Task: estimate the DFT-r2SCAN result for semi-Heusler CuMnSb.
Answer: heat of formation -0.13 eV/atom

Task: estimate the DFT-r2SCAN result for Cs2MgSiO4 (I-4).
Answer: heat of formation -2.64 eV/atom

Task: estimate the DFT-HSE06 result for FNTh (No. 129).
Answer: heat of formation -2.99 eV/atom

Q: What does DFT-r2SCAN give for Bi2InNaO6 (No. 143)?
A: The heat of formation is -1.37 eV/atom.

Q: What does r2SCAN+rVV10 give for CNS2Sc (No. 129)?
A: The heat of formation is -0.88 eV/atom.

Q: What does r2SCAN+rVV10 give for TlInSe2 (Fd-3m)?
A: The heat of formation is -0.60 eV/atom.

Q: What does DFT-HSE06 give for NaNbO2 (No. 160)?
A: The heat of formation is -2.29 eV/atom.

Task: estimate the DFT-r2SCAN result for AsLiZn (No. 129).
Answer: heat of formation -0.55 eV/atom

Task: estimate the DFT-r2SCAN result for O17P8 (No. 6).
Answer: heat of formation -1.95 eV/atom

Task: estimate the DFT-r2SCAN result for Ni3S4Tl2 (No. 69).
Answer: heat of formation -0.48 eV/atom

Q: What does DFT-r2SCAN give for C5Tc2Ti4 (No. 164)?
A: The heat of formation is -0.74 eV/atom.

Q: What does r2SCAN+rVV10 give for InBi (P4/nmm)?
A: The heat of formation is -0.03 eV/atom.

Q: What does DFT-r2SCAN give for Sr5Tl3 (No. 140)?
A: The heat of formation is -0.41 eV/atom.

Q: What does DFT-r2SCAN give for PbBPO5 (P3121)?
A: The heat of formation is -2.29 eV/atom.

Q: What does r2SCAN+rVV10 give for LiWO3(OH)·H2O (No. 7)?
A: The heat of formation is -1.76 eV/atom.

Task: estimate the DFT-r2SCAN result for CdIn2 (No. 139).
Answer: heat of formation 0.02 eV/atom